First-principles data

| compound | symmetry | theory | ρ [g/cc] | mean nearest-neighbor separation [Å] | lattice constant a [Å] | lattice parameter c [Å] | average distance from Al to its 6 nearest neighbors [Å] | average distance from Ga to its 6 nearest neighbors [Å] |
|---|---|---|---|---|---|---|---|---|
| AlGa3P2As2 | I4/mmm | PBEsol | 5.312 | 2.569 | 5.207 | 10.33 | 2.583 | 2.601 |